Calculated properties

Calculations on the rubidium silver tin bromide RbAgSn<sub>2</sub>Br<sub>6</sub> (space group R3, no. 146) with r²SCAN+rVV10 yield a m*<sub>DOS</sub> (electrons) of 3.6 m_0, a N<sub>C</sub> (300 K) of 1.7e+20 per cm³, an energy separation between the two lowest conduction bands of 0.14 eV, an effective mass of a hole (m*<sub>h</sub>) of 0.45 m_0, a hole DOS effective mass of 0.43 m_0 and an effective density of states at the valence band edge at 300 K of 7.2e+18 per cm³.
Calculations on Pb(AsF6)2 (space group P-4m2) with r²SCAN+rVV10 yield a m*<sub>DOS</sub> (electrons) of 1.5 m_0, a N<sub>C</sub> (300 K) of 4.5e+19 per cm³, an energy separation between the two lowest conduction bands of 0.52 eV, an effective mass of a hole (m*<sub>h</sub>) of 2.5 m_0, a hole DOS effective mass of 4.1 m_0 and an effective density of states at the valence band edge at 300 K of 2.1e+20 per cm³.
Calculations on C<sub>13</sub>H<sub>11</sub>N<sub>3</sub>O<sub>3</sub>S (space group C2, no. 5) with r²SCAN+rVV10 yield a m*<sub>DOS</sub> (electrons) of 4.5 m_0, a N<sub>C</sub> (300 K) of 2.4e+20 per cm³, an energy separation between the two lowest conduction bands of 0.01 eV, an effective mass of a hole (m*<sub>h</sub>) of 17 m_0, a hole DOS effective mass of 9.0 m_0 and an effective density of states at the valence band edge at 300 K of 6.8e+20 per cm³.
With r²SCAN+rVV10, we obtain for C<sub>14</sub>H<sub>32</sub>CaN<sub>10</sub>O<sub>16</sub> (space group P-1, no. 2) a m*<sub>DOS</sub> (electrons) of 9.5 m_0, a N<sub>C</sub> (300 K) of 7.3e+20 per cm³, an energy separation between the two lowest conduction bands of 0.14 eV, a hole DOS effective mass of 19 m_0, an effective density of states at the valence band edge at 300 K of 2.1e+21 per cm³ and an energy spacing of the two uppermost valence bands of 0.01 eV.
Calculations on Ca3V2Si4O14 (space group C2/c) with r²SCAN+U yield a m*<sub>DOS</sub> (electrons) of 7.9 m_0, a N<sub>C</sub> (300 K) of 5.6e+20 per cm³, a CB1–CB2 separation within the CBM spin channel of 0.00 eV, an energy distance to the bottom of the conduction band of opposite spin of 0.16 eV, a hole DOS effective mass of 19 m_0 and an effective density of states at the valence band edge at 300 K of 2.1e+21 per cm³.
With r²SCAN+rVV10, we obtain for C16H18ClN3O2 (space group P-1) a m*<sub>DOS</sub> (electrons) of 12 m_0, a N<sub>C</sub> (300 K) of 1e+21 per cm³, an energy separation between the two lowest conduction bands of 0.04 eV, an effective mass of a hole (m*<sub>h</sub>) of 10 m_0, a hole DOS effective mass of 8.4 m_0 and an effective density of states at the valence band edge at 300 K of 6.1e+20 per cm³.
With r²SCAN+rVV10, we obtain for the barium selenide BaSe<sub>3</sub> (space group Pc, no. 7) a m*<sub>DOS</sub> (electrons) of 1.5 m_0, a N<sub>C</sub> (300 K) of 4.8e+19 per cm³, an energy separation between the two lowest conduction bands of 0.02 eV, an effective mass of a hole (m*<sub>h</sub>) of 0.73 m_0, a hole DOS effective mass of 1.1 m_0 and an effective density of states at the valence band edge at 300 K of 2.8e+19 per cm³.
Calculations on Sr3AlO4F (space group I4/mcm) with r²SCAN yield a m*<sub>DOS</sub> (electrons) of 0.42 m_0, a N<sub>C</sub> (300 K) of 6.9e+18 per cm³, an energy separation between the two lowest conduction bands of 1.06 eV, an effective mass of a hole (m*<sub>h</sub>) of 2.1 m_0, a hole DOS effective mass of 4.4 m_0 and an effective density of states at the valence band edge at 300 K of 2.3e+20 per cm³.
With r²SCAN+rVV10, we obtain for C18H6F18N2 (space group P-1) a m*<sub>DOS</sub> (electrons) of 5.0 m_0, a N<sub>C</sub> (300 K) of 2.8e+20 per cm³, an energy separation between the two lowest conduction bands of 0.35 eV, an effective mass of a hole (m*<sub>h</sub>) of 5.6 m_0, a hole DOS effective mass of 5.5 m_0 and an effective density of states at the valence band edge at 300 K of 3.3e+20 per cm³.
Calculations on half-Heusler ErPtSb with r²SCAN yield a m*<sub>DOS</sub> (electrons) of 0.050 m_0, a N<sub>C</sub> (300 K) of 2.8e+17 per cm³, an energy separation between the two lowest conduction bands of 1.24 eV, an effective mass of a hole (m*<sub>h</sub>) of 0.22 m_0, a hole DOS effective mass of 0.76 m_0 and an effective density of states at the valence band edge at 300 K of 1.7e+19 per cm³.
With r²SCAN+U, we obtain for InCrCl<sub>2</sub>F (space group P4/mmm, no. 123) a m*<sub>DOS</sub> (electrons) of 1.1 m_0, a N<sub>C</sub> (300 K) of 3.1e+19 per cm³, a CB1–CB2 separation within the CBM spin channel of 0.48 eV, an effective mass of a hole (m*<sub>h</sub>) of 0.68 m_0, a hole DOS effective mass of 1.8 m_0 and an effective density of states at the valence band edge at 300 K of 6.1e+19 per cm³.
Calculations on AcRh(AsO<sub>4</sub>)<sub>2</sub> (space group C2/m, no. 12) with r²SCAN yield a m*<sub>DOS</sub> (electrons) of 5.9 m_0, a N<sub>C</sub> (300 K) of 3.6e+20 per cm³, an energy separation between the two lowest conduction bands of 0.54 eV, an effective mass of a hole (m*<sub>h</sub>) of 3.6 m_0, a hole DOS effective mass of 5.3 m_0 and an effective density of states at the valence band edge at 300 K of 3.1e+20 per cm³.
Calculations on the barium lanthanum iron oxide Ba<sub>2</sub>LaFeO<sub>5</sub> (space group P2<sub>1</sub>/c, no. 14) with r²SCAN+U yield a m*<sub>DOS</sub> (electrons) of 11 m_0, a N<sub>C</sub> (300 K) of 9.5e+20 per cm³, a CB1–CB2 separation within the CBM spin channel of 0.00 eV, an effective mass of a hole (m*<sub>h</sub>) of 4.8 m_0, a hole DOS effective mass of 5.7 m_0 and an effective density of states at the valence band edge at 300 K of 3.4e+20 per cm³.
With r²SCAN+rVV10, we obtain for GdBi3O4Br4 (space group P4mm) a m*<sub>DOS</sub> (electrons) of 0.66 m_0, a N<sub>C</sub> (300 K) of 1.3e+19 per cm³, a CB1–CB2 separation within the CBM spin channel of 0.43 eV, an effective mass of a hole (m*<sub>h</sub>) of 1.9 m_0, a hole DOS effective mass of 5.4 m_0 and an effective density of states at the valence band edge at 300 K of 3.2e+20 per cm³.
With r²SCAN, we obtain for the barium chromium nitride Ba<sub>3</sub>CrN<sub>4</sub> (space group Pbca, no. 61) a m*<sub>DOS</sub> (electrons) of 1.5 m_0, a N<sub>C</sub> (300 K) of 4.6e+19 per cm³, an energy separation between the two lowest conduction bands of 0.00 eV, an effective mass of a hole (m*<sub>h</sub>) of 11 m_0, a hole DOS effective mass of 13 m_0 and an effective density of states at the valence band edge at 300 K of 1.1e+21 per cm³.
With r²SCAN, we obtain for the francium protactinium fluoride FrPaF<sub>6</sub> (space group R-3, no. 148) a m*<sub>DOS</sub> (electrons) of 48 m_0, a N<sub>C</sub> (300 K) of 8.3e+21 per cm³, an energy separation between the two lowest conduction bands of 0.54 eV, an effective mass of a hole (m*<sub>h</sub>) of 3.2 m_0, a hole DOS effective mass of 6.2 m_0 and an effective density of states at the valence band edge at 300 K of 3.9e+20 per cm³.